compound  space group  case  method  remark  result
Ba3YSb2O9  P-3m1  Y_Ba^{×} center (site 1 of 2), supercell size: 30 atoms, reference: pure elements  MS-PBEl  doubtful: it includes the strain energy of another functional's geometry  E_f 1.81 eV
V6CrFe  P4/mmm  -  OFR2  -  theoretical energy gap 0.00 eV
BaCoSe2O8  R-3  N_O center (4-fold site), sublattice concentration 1/24  DFT-r2SCAN  -  net spin magnetisation per cell 10 Bohr magnetons; highest spin moment of any atom 2.807 Bohr magnetons
In3AgGa4S8  P4/m  -  DFT-r2SCAN  -  median energy of optical transitions 3.938 eV; mixing energy relative to InGaS2 and AgGaS2 in the I4/mcm structure 23.62 meV/atom
Zr5AlSn3  P63/mcm  Si_Al center, sublattice concentration 1/4  MACE-MPA-0 (machine-learned potential)  -  substitutional energy -1.11 eV
Cu5Al  -  slab model of the (10-10) surface, thickness ≈ 8 Å, indexed as {11-20} in the underlying hexagonal cell, Ag substituted for the outermost Cu  SOGGA  -  N(E) within ~0.2 eV of E_F 0.329 states/eV per atom
PbHfO3  P21/m  (010) surface plane, 5.1 Å thin film  DFT-r2SCAN  -  surface energy γ 0.99 J/m^2
BaCaZn  P4/nmm  (110) surface plane, 10.9 Å thin film  HSE12s  -  vacuum work function 2.55 eV
WRu2Zn  Fm-3m  -  DFT-r2SCAN  -  N(E) within ~0.2 eV of E_F 0.119 states/eV per atom
ScAsO4  P21/c  -  AM05  doubtful: it includes the strain energy of another functional's geometry  E_f -2.10 eV atom⁻¹
Sc8S4AsSe7  C2  distant pair  r2SCAN+SOC  doubtful: it includes the strain energy of another functional's geometry  defect pairing energy (negative when pairing is favourable) -0.146 eV
LuNi  Pnma  -  DFT-PBEsol  -  N(E) within ~0.2 eV of E_F 0.641 states/eV per atom
AgZnVO4  I-4  (100) surface plane, 10.1 Å thin film  PBEsol+U  -  EA 4.44 eV
Pt5Cu3  P1  Pd_Pt center (site 4 of 5), sublattice concentration 1/15  r2SCAN+rVV10  -  N(E) within ~0.4 eV of E_F 0.814 states/eV per atom
RbKSc2As2O  I4mm  -  DFT-r2SCAN  -  volume 24.0 A^3/atom
MnFeSn4  I422  Re substituting for Mn, 1 in 4  DFT-r2SCAN  -  N(E) within ~0.4 eV of E_F 0.480 states/eV per atom; spin polarisation in the vicinity of the Fermi level -18.01 %; net spin magnetisation per cell 18.02 Bohr magnetons; highest spin moment of any atom 3.562 Bohr magnetons
CaIn2SnBi2  Pmc21  -  optB88-vdW  doubtful: it includes the strain energy of another functional's geometry  E_f -0.20 eV atom⁻¹
MgHgS2  Pmc21  -  SevenNet-0+D3(BJ) (machine-learned potential)  -  B_0 56 GPa
Mg2MnRh3  P4/mmm  neutral Mn-on-Rh antisite (8-fold site), 24-atom cell, from the pure elements  DFT-PBEsol  -  E_f 1.34 eV
Sc2ZnN  Cmcm  -  optB88-vdW  -  theoretical energy gap 0.00 eV
ZrMoN2  P31m  (10-10) surface plane, 10.6 Å thin film  HISS  -  theoretical energy gap 0.19 eV
Ti3NiS6  R-3  Pt_Ti center (site 2 of 2), 8.33% Pt substitution  DFT-PBEsol  -  N(E) within ~0.4 eV of E_F 0.495 states/eV per atom
AgCu2TiS4  I-42m  P_S center, sublattice concentration 1/16  HISS  -  N(E) within ~0.4 eV of E_F 0.329 states/eV per atom
La2WO6  P21/c  Cl_O center (site 2 of 3), 4.17% Cl substitution  r2SCAN+rVV10  doubtful: differences from other cells or methods may come from unequal k-meshes, smearings or other settings  highest spin moment of any atom 0.410 Bohr magnetons